Q: What does HSE06//r2SCAN+rVV10 give for the dimer-reconstructed Si(100)-(2×1) surface, each dimer atom capped by one H, after uptake of 1.7 HCl nm⁻² (1.18 nm² cell) (remark: a rebuilt layer, which a real surface needn't reach; r2SCAN+rVV10 missed its lab check on level shifts)?
A: The ΔE_vac vs. the unmodified surface (referenced to the potential deep in the slab) is 0.41 eV.

Task: estimate the harmonic transition-state theory on r2SCAN+rVV10//rev-vdW-DF2 result for the reaction Rh(EtCp)(cod)* + H* → Rh(cod)* + EtCpH* on Rh(111) (EtCpH: 1-ethylcyclopentadiene, cod: 1,5-cyclooctadiene) (remark: the same calculation in rev-vdW-DF2 missed its lab check on barriers; only an estimate, as no saddle converged; the slab's lower magnetic state isn't used; further bonds break past the saddle).
Answer: log10(kf/s⁻¹) at 200 °C, per site at unit coverages 2.7, log10(kf/s⁻¹) at 300 °C, per site at unit coverages 4.4, log10(kf/s⁻¹) at 400 °C, per site at unit coverages 5.6 and log10 of the site-normalized backward rate constant in s⁻¹ at unit coverages, 300 °C -8.6

Task: estimate the rev-vdW-DF2 result for F in place of one Si atom in the top plane of the Si/Ti-terminated C54-TiSi2(131) surface (axes a < b < c, F relaxes off the site).
Answer: vertical offset of F above the highest atoms of the clean substrate 1.02 Å, F off-centering distance 1.95 Å, nearest-neighbor F–Ti distance 2.01 Å, Bader charge on F -0.74 e and maximal displacement magnitude among host atoms 0.17 Å

Task: estimate the LDA on r2SCAN+rVV10 geometries result for a slab model of the antipolar orthorhombic Pbca Hf0.5Zr0.5O2 (100) surface (free-standing, 6 cation layers) (indexed on a 10.0 × 5.2 × 5.1 Å cell, Hf and Zr in alternate planes, with 1 × (O replaced by 2 F) on each face per 27 Å² cell) (remark: not checked against measurements).
Answer: surface energy σ (mean of both faces, relative to the crystal and free HF and H2O at 0 K) 0.47 J m-2, energy with respect to the bulk monoclinic (P21/c) phase and isolated HF and H2O molecules at 0 K 158.0 meV per cation, E_rel of the parent crystal (reference: bulk monoclinic P21/c) 26.8 meV per cation, E(products) − E(reactants) per O replaced by 2 F when the clean slab reacts with HF and liberates H2O -2.609 eV and unsigned vacuum potential jump ΔV_vac between opposite faces 0.00 eV

Task: estimate the r2SCAN on r2SCAN+rVV10 geometries result for W-site-doped 2H-WSe2 (P63/mmc) with an atomic ratio V/(W + V) of 2% (3.2×10²⁰ cm⁻³) (bulk layered crystal, periodic array of neutral dopants, at the undoped r2SCAN+rVV10 lattice, no spin-orbit coupling) (remark: not checked against measurements; the sampled k-points may miss some valleys).
Answer: εv − εF 0.169 eV and height of the conduction-band minimum (CBM) above the Fermi energy 1.273 eV

Task: estimate the LAK on r2SCAN geometries result for an O atom (bonded to 2 In, 1 Ga and 1 Zn; 2.96 Å from the defect) at interstitial H (charge -1; as H on metal; nearest metals Ga at 1.6 Å, In at 2.5 Å, In at 2.8 Å, In at 3.1 Å and Ga at 3.2 Å) in amorphous InGaZnO4 (a-InGaZnO4) (remark: such values missed their lab check; a learned potential made the glass; usually not the lowest form at this charge).
Answer: C_Q(¹⁷O) -2.98 MHz

Task: estimate the PBEsol result for Cl_Si in diplatinum silicide (I4/mmm) (remark: not checked against measurements).
Answer: ΔEf relative to the most stable Cl site (Pt-rich limit set by E_f = 0 for a native defect) 0.00 eV, ΔEf relative to the most stable Cl site (Si-rich limit set by E_f = 0 for a native defect) 3.58 eV and formation energy relative to the most stable Cl site, at the midpoint of the chemical potential range 1.27 eV

Q: What does r2SCAN+rVV10 give for one HCl molecule in OH-containing amorphous SiO2 (OH/Si molar ratio 1/6, cell composition Si36O75H6) (at one cell's lowest site, centred 3.1 Å from the nearest atom of the undisturbed glass, closest contact H to O 1.87 Å, at rest) (remark: the glass is a bond-switching model)?
A: The maximum guest harmonic frequency in the frozen-host approximation is 2710 1/cm, the harmonic wavenumber ν̃ of the 2nd highest guest mode in a rigid glass matrix is 460 1/cm, the 3rd highest harmonic vibrational wavenumber of the guest in the rigid glass is 360 1/cm, the 4th highest guest harmonic frequency in the frozen-host approximation is 100 1/cm, the 5th highest guest harmonic frequency in the frozen-host approximation is 60 1/cm and the 6th highest guest harmonic frequency in the frozen-host approximation is 50 1/cm.

Q: What does r²SCAN give for Ca,Nb-codoped polar orthorhombic Hf0.5Zr0.5O2 (Pca2₁) with 6.25% Ca and 12.5% Nb on the cation sites (stress-free, one quasi-random Hf13Zr13Nb4Ca2O64 cell, uniform polarization reversal with oxygen crossing the cation planes, through Pbcm) (remark: not checked against measurements)?
A: The polarization switching barrier is 147.0 meV per formula unit, the energy of the polarization-reversed state with respect to the starting state, for a fixed dopant arrangement is 3.2 meV per formula unit and the half the switched polarization along c is 69.4 μC/cm2.

Task: estimate the r2SCAN+rVV10 result for the reaction Si-O + H2O → Si-OH + H-O of one molecule with one Si-O bond in non-crystalline SiO2 (at one 1.62 Å bond picked as typical, with the attacked Si bonded to 4 O, and the leaving O to 2 Si at an angle of 128° to the bond, in the product) (remark: a learned potential made the glass).
Answer: distance between the attacked Si and the leaving O 2.68 Å, Si–O distance (attacked atom to the molecule's O) 1.62 Å, O(molecule)–H(transferred) distance 2.34 Å and leaving O–transferred H separation 0.97 Å

Task: estimate the HSE06 result for tetragonal (P42/nmc) HfO2 with C on 6.25% of the cation sites (stress-free, one quasi-random Hf30C2O64 cell) (remark: not checked against measurements; the tetragonal cell is distorted, and is tetragonal only on average; the cell is held, and may deform if free).
Answer: one third of the trace of the optical dielectric tensor 4.30

Q: What does RPBE give for H diffusion along the Σ9 (114)[1-10] symmetric tilt grain boundary in bcc Mo (remark: the same calculation in r2SCAN missed its lab check)?
A: The activation energy for diffusion along [1-10] (including any defect formation energy) is 0.24 eV, the activation energy for diffusion along [22-1] (including any defect formation energy) is 0.93 eV, the change in diffusion activation energy from bulk to boundary (direction of lowest activation energy) is 0.08 eV and the ΔQ + E_seg for the direction of lowest activation energy, with ΔQ = Qgb − Q_bulk is -0.76 eV.

Task: estimate the harmonic transition-state theory on RPBE//rev-vdW-DF2 result for the reaction Si2Cl6* → 2 SiCl3* on Si-terminated NbSi2(10-12) precovered with 3.9 CH3O per nm² (1.53 nm² cell) (remark: the surface itself rearranges; the layer rearranges into a higher form than its reference, and a lower one may exist; an adsorbed state may be short-lived; only an estimate, as no saddle converged; may be too fast, as any rise to the separated fragments isn't counted; the reactant is unbound in this method, so this means little).
Answer: log10 of the rate constant of the forward reaction in s⁻¹ at 200 °C -5.5, log10 of the rate constant of the forward reaction in s⁻¹ at 300 °C -2.3 and log10 of the rate constant of the forward reaction in s⁻¹ at 400 °C 0.0

Q: What does harmonic transition-state theory on RPBE//rev-vdW-DF2 give for the reaction cyclo[CCCCHCHCH]* → CCHCHCHCC* on Si-terminated tetragonal WSi2(112) (remark: the barrier may be too low, as DFT didn't follow the whole path)?
A: The log10 of the rate constant of the forward reaction in s⁻¹ at 200 °C is -18.0, the log10 of the rate constant of the forward reaction in s⁻¹ at 300 °C is -12.5, the log10 of the rate constant of the forward reaction in s⁻¹ at 400 °C is -8.6 and the log10 kr (s⁻¹) for the reverse reaction at 300 °C is -2.7.

Task: estimate the optB88-vdW//rev-vdW-DF2 result for Mo(NH)(OH)Cl* → Mo(NH)Cl* + OH* on the Mo/N-terminated β-Mo2N(001) surface (remark: the same calculation in rev-vdW-DF2 missed its lab check).
Answer: ETS − EIS, with the adsorbed reactant as initial state 0.61 eV

Task: estimate the PBEsol result for the band of the O-H stretch of weakly hydrogen-bonded OH bonded to two Hf (one mode per cell) at the reacting site after the step O-H* + HfI4 → O-HfI3* + HI on hydroxylated m-HfO2(-111) surface (OH coverage: 2.3 nm⁻² terminal, 2.3 nm⁻² bridging) (1.3 nm² cell) (remark: such values missed their lab check in r2SCAN+rVV10; the product may have lower forms).
Answer: harmonic frequency 3440 1/cm

Task: estimate the r²SCAN result for C on O's site next to Mg on Zr's site in monoclinic ZrO2 (P21/c) (charge +4, at a 3-fold site of O, C1 symmetry).
Answer: mean separation of the defect's carbon atom from 2 neighbouring oxygen atoms 1.266 Å and total spin moment m_spin 0 μB

Q: What does HSE06 on r2SCAN geometries give for an In atom (neighbours O at 2.00, 2.08, 2.08, 2.09 and 2.64 Å; nearest metal Ga at 3.10 Å; 6.16 Å from the defect) at an O vacancy (charge +1; the missing O was bonded to 3 Ga; nearest metals Ga at 1.7 Å, Ga at 2.7 Å, Ga at 2.7 Å, Ga at 3.2 Å and Ga at 3.3 Å) in indium gallium oxide (amorphous, 1 In per 5 Ga) (remark: a learned potential made the glass; this form is never the stable one in HSE06)?
A: The s-orbital spin population in the atom's PAW sphere is 0.001 electrons, the p-orbital spin population in the atom's PAW sphere is 0.000 electrons and the d-orbital spin population in the atom's PAW sphere is 0.000 electrons.

Task: estimate the HSE06 on r2SCAN geometries result for an H atom (of a hydroxyl; nearest O at 0.987 and 1.81 Å; its O has Zn at 2.07 Å (which has 4 O), In at 2.19 Å (6 O), In at 2.29 Å (6 O)) at interstitial H (charge -1; as a hydroxyl; nearest metals Zn at 2.4 Å, Zn at 2.4 Å, In at 2.7 Å, In at 2.7 Å and Ga at 2.7 Å) in amorphous In-Ga-Zn-O (In:Ga:Zn = 5:1:3) (remark: such values missed their lab check, which had only other elements; a learned potential made the glass; it may ionize in a larger cell; metals trap two of the electrons, and in HSE06 such forms are almost never as stable as charge +1).
Answer: quadrupolar coupling C_Q(²H) 0.229 MHz and η (EFG) 0.06

Task: estimate the HSE06 result for B on Ge's site in rutile GeO2 (P42/mnm) (remark: the host's gap may be too narrow; not checked against measurements).
Answer: transition level ε(3+/2+) measured from the VBM 0.55 eV and transition level ε(3+/2+) measured down from the CBM 3.26 eV

Q: What does HSE06 give for TiNiSi-type YPdAl (r2SCAN structure, axes b < a < c)?
A: The resistivity–mean free path product for transport along a, constant-λ approximation is 18.9 ×10⁻¹⁶ Ω m², the b-axis ρ₀λ figure of merit in the constant-mean-free-path approximation is 16.9 ×10⁻¹⁶ Ω m², the (ρ₀λ)_c, constant mean free path is 26.4 ×10⁻¹⁶ Ω m² and the ρ×λ figure of merit (constant mean free path, from the isotropic average of the conductivity tensor) is 20.0 ×10⁻¹⁶ Ω m².

Task: estimate the PBE0-D3(BJ) result for gaseous BaEt2.
Answer: Ba-C internuclear separation (center-ligand) 2.594 Å, intrinsic atomic orbital (IAO) charge of the central Ba atom 1.86 e and net atomic charge of the central barium atom by Bader partitioning 1.38 e

Task: estimate the ωB97X-D3(BJ) result for gaseous Hf(NMe2)3(OMe)⁺ (doublet, cation of: tris(dimethylamido)(methoxo)hafnium).
Answer: widest N–Hf–O angle 118 deg

Q: What does r2SCAN+rVV10 give for the etch step *Ti + *OH + HBr(g) → *Ti-Br + H2O(g) (HBr turning OH into H2O) on hydroxylated anatase TiO2 (001) surface, 4.7 terminal OH nm⁻² (1.28 nm² cell) (remark: not checked against measurements; a barrierless path may exist; a higher saddle may lie on the way; the saddle covers only a later part of the step; the saddle covers only part of the step)?
A: The energy barrier of the back reaction from the adsorbed products is 0.41 eV.